LaSnSb2 (space group P4/nmm) by r2SCAN+rVV10 → La 5d partial density of states at the Fermi level per eV per La atom 0.34, La 4f partial density of states at the Fermi level per eV per La atom 0.13, Sn 5s partial density of states at the Fermi level per eV per Sn atom 0.092, Sn 5p partial density of states at the Fermi level per eV per Sn atom 0.40, Sb 5s partial density of states at the Fermi level per eV per Sb atom 0.027, Sb 5p partial density of states at the Fermi level per eV per Sb atom 0.54
Sc2RuCu (space group Fm-3m) by r²SCAN → Sc 3d partial density of states at the Fermi level per eV per Sc atom 0.55, Ru 4d partial density of states at the Fermi level per eV per Ru atom 0.33, Cu 3d partial density of states at the Fermi level per eV per Cu atom 0.12